First-principles data

| crystal | space group | theory | crystal density [g/cc] | energy relative to competing phases [meV/atom] | cohesive energy Ec [eV/atom] |
|---|---|---|---|---|---|
| Sr3CaN2I2 | No. 8 | r2SCAN | 4.67 | 10 | 3.76 |